Formula	Case	Functional	Remark	Bader charge on Ir in the ground state [e]	net Bader charge of the core-ionized iridium atom, core-hole charge included [e]
clean Ir(111)	surface Ir atom (bonded to 9 Ir, and to C and Mg of the adsorbate; 0.1 Å above the adsorbate-free surface's top heavy atom) beside intact adsorbed MgCp2, coverage 0.98 per nm²	r²SCAN on r²SCAN+rVV10 geometries	partly dissociated, with a bond stretched by over 18%	0.01	-0.15